hydrogenated amorphous silicon carbide (a-SiC:H, 42 at.% H, Si₄₀C₄₄H₆₀ cell), one CH4 molecule, most stable location in one simulation box, center-to-nearest-atom distance in undisturbed glass: 2.35 Å, shortest H···H contact: 1.90 Å
functional: rev-vdW-DF2 on r2SCAN+rVV10 geometries
remark: not checked against measurements; the glass is a bond-switching model
solution energy (from the free gas, negative if bound): -0.10 eV

an extra Al atom in phosphosilicate glass with one P to eight Si, charge 0, mean over cells' lowest sites
functional: r²SCAN
remark: not checked against measurements; the glass is a bond-switching model; charge or spin leaves the guest in some cells
solution energy (against bulk Al): -1.54 eV
solution energy (against a free Al atom): -5.13 eV

H-containing amorphous SiBCN (8 at.% H, simulated as Si₂₈B₂₄N₅₄C₈H₁₀), one CO2 molecule, energetically preferred site in one glass model, centered 2.78 Å from the nearest atom of the unperturbed network, closest approach O–H at 2.41 Å
functional: rev-vdW-DF2 on r2SCAN+rVV10 geometries
remark: not checked against measurements; the glass is a bond-switching model; for the intact gas, which may also react with the glass
solution energy (from the free gas, negative if bound): -0.53 eV

organosilicate glass (SiCOH) with 25% of its bridges as Si-CH₂-Si (Si₃₂C₁₆O₄₈H₃₂ model), one NH3 molecule, energetically preferred site in one glass model, centered 2.43 Å from the nearest atom of the unperturbed network, closest approach H–O at 2.31 Å
functional: rev-vdW-DF2 on r2SCAN+rVV10 geometries
remark: not checked against measurements; the glass is a bond-switching model
solution energy (from the free gas, negative if bound): -0.46 eV